Computed values

PBEsol run on Ga2BiAlO6 (Cm, no. 8) (remark: doubtful) finished: hole mass (harmonic mean over directions) = 1.630 m_e
PBEsol run on beta-Si3N4, started as P63 finished: computed smallest direct gap = 4.380 eV; vs experiment: Si3N4 (γ, spinel, Fd-3m): band gap 5.05 eV (direct)